First-principles data

## tetragonal ZrSiS (001) deposited on orthorhombic BaGeO₃ (001)
r2SCAN+rVV10 results
remark: this method failed a lab check: work of separation
work of separation per unit area: 0.474 J/m2

## cubic CoGa (110) deposited on c-BN (110)
r2SCAN+rVV10 results
shortest interatomic distance across the interface: 1.95 Å
interface dipole: -0.231 eV

## Pa-3 RuSe2(100) on I4/mmm Ba2SnO4(001)
r2SCAN+rVV10 results
work of separation per unit area: 0.462 J/m2
shortest interatomic distance across the interface: 3.36 Å
interface dipole: 0.972 eV

## AlGaAs (43.75% Al)/MgSSe (43.75% Se) (substrate: Al₀.₆₈₇₅Ga₀.₃₁₂₅As(110))
HSE06 + SOC results
ΔEv (Al₀.₄₃₇₅Ga₀.₅₆₂₅As relative to MgS₀.₅₆₂₅Se₀.₄₃₇₅): 2.09 eV
calculated band gap of Al₀.₄₃₇₅Ga₀.₅₆₂₅As: 1.90 eV
calculated band gap of MgS₀.₅₆₂₅Se₀.₄₃₇₅: 3.90 eV

## In0.1875Al0.6875Ga0.125P/In0.125Al0.5625Ga0.3125P on AlAs(110)
HSE06 + SOC results
ΔEc (In₀.₁₂₅Al₀.₅₆₂₅Ga₀.₃₁₂₅P relative to In₀.₁₈₇₅Al₀.₆₈₇₅Ga₀.₁₂₅P): 0.0403 eV
ΔEv (In₀.₁₈₇₅Al₀.₆₈₇₅Ga₀.₁₂₅P relative to In₀.₁₂₅Al₀.₅₆₂₅Ga₀.₃₁₂₅P): -0.106 eV
calculated band gap of In₀.₁₈₇₅Al₀.₆₈₇₅Ga₀.₁₂₅P: 2.09 eV
calculated band gap of In₀.₁₂₅Al₀.₅₆₂₅Ga₀.₃₁₂₅P: 2.03 eV

## La₀.₆Sc₀.₄O₁.₅ on 4H-SiC
DFT-r2SCAN results
remark: a learned potential made the glass
mass density of the insulator: 5.27 g cm⁻³
ion-clamped dielectric constant of the insulator: 4.15

## cubic InP (110) on top of rhombohedral RbErS₂ (101̄4)
r2SCAN+rVV10 with HSE06 band edges results
remark: 4f levels left out
ΔEv (InP relative to RbErS₂): 0.833 eV
ΔEc (InP relative to RbErS₂): -0.948 eV

## trigonal La₂O₃ (0001) on top of trigonal CaZn₂P₂ (0001)
r2SCAN+rVV10 with HSE06 band edges results
ΔEv (La₂O₃ relative to CaZn₂P₂): -3.07 eV
ΔEc (La₂O₃ relative to CaZn₂P₂): 0.712 eV